Calculated properties

Within DFT-r2SCAN, a dilute Te impurity in WC-type molybdenum mononitride [No. 187] (remark: it replaces Mo) is found to have a solution energy at the solubility limit of 6.15 eV and a change in volume on solute incorporation of 9.4 Å³ per solute atom. A dilute Pt impurity in Heusler Rh2CuSn was studied in DFT-r2SCAN (remark: it replaces Rh), where its solution energy at the solubility limit equals -0.02 eV and its change in volume on solute incorporation equals 1.8 Å³ per solute atom. A dilute Sn solute in ErPdAs [Pnma] was studied in DFT-r2SCAN (remark: it replaces As), where its solution energy at the solubility limit equals 1.61 eV and its change in volume on solute incorporation equals 9.0 Å³ per solute atom. A dilute Ga solute in CaAg2Ge2 [I4/mmm] was studied in DFT-r2SCAN (remark: it replaces Ag), where its solution energy at the solubility limit equals -0.06 eV and its change in volume on solute incorporation equals 0.0 Å³ per solute atom. A dilute Ga impurity in A15 Cr3Ge was studied in DFT-r2SCAN (remark: it replaces Ge), where its solution energy at the solubility limit equals 0.37 eV and its change in volume on solute incorporation equals 3.4 Å³ per solute atom. A dilute Sb impurity in FeNi3 [No. 139] was studied in DFT-r2SCAN (remark: it replaces Fe), where its solution energy at the solubility limit equals 0.75 eV and its change in volume on solute incorporation equals 7.6 Å³ per solute atom. The dilute B_Si defect in ZrPdCuSi2 [No. 119] was studied in DFT-r2SCAN, where its solution energy at the solubility limit equals 1.20 eV and its change in volume on solute incorporation equals -8.5 Å³ per solute atom. A dilute Sc solute in orthorhombic NiGe [Pnma] was studied in DFT-r2SCAN (remark: it replaces Ge), where its solution energy at the solubility limit equals 1.45 eV and its change in volume on solute incorporation equals 4.3 Å³ per solute atom. Within DFT-r2SCAN, a dilute Zn impurity in stannite Cu2HgSnSe4 (remark: it replaces Hg) is found to have a solution energy at the solubility limit of 0.14 eV and a change in volume on solute incorporation of -12.5 Å³ per solute atom. Within DFT-r2SCAN, a dilute Rh solute in ZrCuGe2 [P4/nmm] (remark: it replaces Cu) is found to have a solution energy at the solubility limit of 0.64 eV and a change in volume on solute incorporation of 3.5 Å³ per solute atom. Within DFT-r2SCAN, a dilute P impurity in Co2AlSi2 [No. 164] (remark: it replaces Al) is found to have a solution energy at the solubility limit of 1.22 eV and a change in volume on solute incorporation of -2.5 Å³ per solute atom. The dilute B_Ge defect in Sc5Ge3 [No. 193] was studied in DFT-r2SCAN, where its solution energy at the solubility limit equals 0.91 eV and its change in volume on solute incorporation equals -10.6 Å³ per solute atom. Within DFT-r2SCAN, the dilute Mg_Nb defect in Nb4N5 [No. 87] is found to have a solution energy at the solubility limit of 0.42 eV and a change in volume on solute incorporation of -0.6 Å³ per solute atom. Within DFT-r2SCAN, a dilute Si impurity in HfTi3N4 [No. 221] (remark: it replaces Hf) is found to have a solution energy at the solubility limit of 2.12 eV and a change in volume on solute incorporation of -9.7 Å³ per solute atom. Within DFT-r2SCAN, a dilute In impurity in kotulskite (palladium monotelluride) [No. 194] (remark: it replaces Te) is found to have a solution energy at the solubility limit of -0.06 eV and a change in volume on solute incorporation of -3.6 Å³ per solute atom. A dilute Mn impurity in MgPd2Sb [No. 225] was studied in DFT-r2SCAN (remark: it replaces Mg), where its solution energy at the solubility limit equals 0.07 eV, its change in volume on solute incorporation equals -1.3 Å³ per solute atom and its solute magnetic moment equals 4.2 Bohr magnetons. Within DFT-r2SCAN, a dilute Mn impurity in Ca5Zn3 [No. 140] (remark: it replaces Zn) is found to have a solution energy at the solubility limit of 0.58 eV, a change in volume on solute incorporation of 8.1 Å³ per solute atom and a solute magnetic moment of -4.7 Bohr magnetons. A dilute Mn solute in eta2-CuAl [C2/m] was studied in DFT-r2SCAN (remark: it replaces Cu), where its solution energy at the solubility limit equals 0.55 eV, its change in volume on solute incorporation equals 2.6 Å³ per solute atom and its solute magnetic moment equals 2.9 Bohr magnetons. Within DFT-r2SCAN, a dilute S impurity in gamma-brass Cu9In4 (remark: it replaces Cu) is found to have a solution energy at the solubility limit of 1.73 eV and a change in volume on solute incorporation of 6.1 Å³ per solute atom. A dilute Si solute in D023 MnPd3 [I4/mmm] was studied in DFT-r2SCAN (remark: it replaces Pd), where its solution energy at the solubility limit equals 0.57 eV and its change in volume on solute incorporation equals -3.1 Å³ per solute atom. A dilute Zn impurity in WC-type tungsten mononitride was studied in DFT-r2SCAN (remark: it replaces W), where its solution energy at the solubility limit equals -0.91 eV and its change in volume on solute incorporation equals -0.7 Å³ per solute atom. A dilute Mn impurity in hafnium pentatelluride (HfTe5) [No. 63] was studied in r2SCAN+rVV10 (remark: it replaces Hf), where its solution energy at the solubility limit equals 1.06 eV, its change in volume on solute incorporation equals -7.2 Å³ per solute atom and its solute magnetic moment equals 4.1 Bohr magnetons. A dilute Bi solute in D022 TiAl3 [I4/mmm] was studied in DFT-r2SCAN (remark: it replaces Al), where its solution energy at the solubility limit equals 1.13 eV and its change in volume on solute incorporation equals 11.1 Å³ per solute atom. Within DFT-r2SCAN, a dilute Ir impurity in antiperovskite Mn3SnN [No. 221] (remark: it replaces Sn) is found to have a solution energy at the solubility limit of 1.12 eV and a change in volume on solute incorporation of -8.4 Å³ per solute atom.